Calculated properties

crystal; space group; system; method; remark; highest phonon wavenumber at q = 0 (without LO–TO splitting) [1/cm]
Sr2Zn2Al; Immm; -; DFT-HSE06; without LO-TO splitting; 267
Li3Ga; Fm-3m; -3.6% equibiaxial strain in (110); DFT (LDA); without LO-TO splitting; 454